- CaPb3 [Pm-3m, #221], neutral vacant calcium site, 32-atom supercell: DFT (r2SCAN) mean outward displacement of first-shell atoms from the defect site -0.090 angstrom, displacement d_max of the most displaced host atom 0.090 angstrom
- In8N3As5 [Pmm2, #25], neutral vacant indium site (site 5 of 5), 32-atom supercell: DFT (r2SCAN) (remark: doubtful: the result may have an error that comes from the set-up or the analysis) mean outward displacement of first-shell atoms from the defect site 0.173 angstrom
- NbAlC [P4/nmm, #129], neutral vacant niobium site, 48-atom supercell: DFT (r2SCAN) mean outward displacement of first-shell atoms from the defect site 0.024 angstrom, displacement d_max of the most displaced host atom 0.162 angstrom
- Pd12Zn3Bi [P4/mmm, #123], neutral vacant zinc site (site 1 of 2), 32-atom supercell: DFT (r2SCAN) mean outward displacement of first-shell atoms from the defect site -0.022 angstrom, displacement d_max of the most displaced host atom 0.052 angstrom
- V2RhPt [Cmmm, #65], neutral platinum on the rhodium site, 32-atom supercell: DFT (r2SCAN) mean outward displacement of first-shell atoms from the defect site 0.016 angstrom, displacement d_max of the most displaced host atom 0.024 angstrom
- Hf2Zr2NbS10 [P3m1, #156], neutral vacant zirconium site (site 1 of 2), 45-atom supercell: r2SCAN+D3(BJ) mean outward displacement of first-shell atoms from the defect site -0.344 angstrom, displacement d_max of the most displaced host atom 2.117 angstrom
- Cd8SSe7 [P3m1, #156], neutral vacant cadmium site (site 8 of 8), 48-atom supercell: DFT (r2SCAN) mean outward displacement of first-shell atoms from the defect site -0.022 angstrom, displacement d_max of the most displaced host atom 0.261 angstrom
- SrRh6GeAs3 [P-6m2, #187], neutral vacant arsenic site, 33-atom supercell: DFT (r2SCAN) mean outward displacement of first-shell atoms from the defect site 0.059 angstrom, displacement d_max of the most displaced host atom 0.170 angstrom
- In2Al5AsSb6 [Imm2, #44], neutral indium on the aluminum site (site 2 of 5), 28-atom supercell: hybrid DFT (HSE06) mean outward displacement of first-shell atoms from the defect site 0.115 angstrom, displacement d_max of the most displaced host atom 0.117 angstrom
- Au3TaSe4 [P-43m, #215], neutral selenium on the gold site, 32-atom supercell: DFT (r2SCAN) mean outward displacement of first-shell atoms from the defect site 0.281 angstrom, displacement d_max of the most displaced host atom 0.302 angstrom
- Sc4PdZnAl2 [R-3m, #166], neutral scandium on the zinc site, 32-atom supercell: DFT (r2SCAN) mean outward displacement of first-shell atoms from the defect site 0.117 angstrom, displacement d_max of the most displaced host atom 0.125 angstrom
- InAl2P2As [Cm, #8], neutral vacant aluminum site (next to 2 As and 2 P), 36-atom supercell: DFT (r2SCAN) mean outward displacement of first-shell atoms from the defect site -0.042 angstrom, displacement d_max of the most displaced host atom 0.151 angstrom